First-principles data

| Formula | Case | Functional | Remark | E_t − E_v (+2/+1), a-La2O3 [eV] |
|---|---|---|---|---|
| oxygen vacancy near the a-La2O3/a-SiO2 interface | 4.9 Å from interface 1 in a-La2O3, coordinated by 4 La | r2SCAN | one site in one model; the glass itself may hold the carrier; includes a wider rearrangement of the stack; not converged with the cell's size; a lower structure may be missing; the same calculation in HSE06 missed its lab check | 2.97 |